compound; case; method; remark; result
α-cristobalite SiO2(101) with 4.9 single silanols per nm²; "reaction Hf-O-H* + ZnEt2 → Hf-O-ZnEt* + C2H6 (next cycle's ligand exchange; following O-H* + HfCl4 → O-HfCl3* + HCl and then O-HfCl3* + H2O → O-HfCl2(OH)* + HCl and then O-HfCl2(OH)* + H2O → O-HfCl(OH)2* + HCl and then O-HfCl(OH)2* + H2O → O-Hf(OH)3* + HCl; the grafted Hf is bonded to one O and one OH of the surface), 1.63 nm² cell"; transition-state theory on RPBE//r2SCAN+rVV10; r2SCAN+rVV10 missed its lab check on barriers; "log10 of the rate of crossing the barrier in s⁻¹ (from the gas at 1 Torr, per free site, 100 °C) -12.7; log10 of the rate of crossing the barrier in s⁻¹ (from the gas at 1 Torr, per free site, 200 °C) -9.9; log10 of the rate of crossing the barrier in s⁻¹ (from the gas at 1 Torr, per free site, 300 °C) -8.1; log10 of the rate of crossing the barrier in s⁻¹ (from the gas at 1 Torr, per free site, 400 °C) -6.7"
hydrogen-terminated Si(001)-2×1 surface; "reaction BCl3(g) + H* → BCl2* + HCl(g) (exchange with a surface group; the two bonds swap partners) at a surface Si atom, 2.36 nm² slab cell"; transition-state theory on r2SCAN+rVV10; not checked against measurements; "log10 of the rate of crossing the barrier in s⁻¹ (from the gas at 1 Torr, per free site, 400 °C) -6.9; log10 of the rate of crossing the barrier in s⁻¹ (from the gas at 1 Torr, per free site, 600 °C) -4.7; log10 of the rate of crossing the barrier in s⁻¹ (from the gas at 1 Torr, per free site, 800 °C) -3.3; log10 of the rate of crossing the barrier in s⁻¹ (from the gas at 1 Torr, per free site, 1000 °C) -2.3; log10 of the rate constant of crossing the barrier in s⁻¹ (from the adsorbed state, 400 °C) 1.9; log10 of the rate constant of crossing the barrier in s⁻¹ (from the adsorbed state, 600 °C) 4.3"